Crystal & Symmetry & Case & Method & Result \\
\hline
monoclinic Bi$_5$Os$_2$O$_{12}$ & No. 12 & 189Os Mössbauer resonance & r²SCAN & quadrupole coupling (Os) 21.27 mm/s; field gradient Vzz (Os) 29.9 ×10²¹ V/m²; field gradient's asymmetry (Os) 0.92 \\
cubic CoRhCuGe & No. 216 & - & r2SCAN + SOC & orbital moments (spins along [1 −1 1], Ge) -0.003 μB; orbital moments (spins along [110], Ge) 0.001 μB \\